Calculations on cyclo[C(CH(CH3)2)CH(O)CHC(CH2)CHCH]/Ru(0001) adsorption system with rev-vdW-DF2 yield a d(C_ads–Ru_surf), shortest of 2.14 Å, a d(O_ads–Ru_surf), shortest of 1.97 Å, a max. C-C bond length (adsorbate) of 1.54 Å and an intra-adsorbate C–O bond length of 1.42 Å.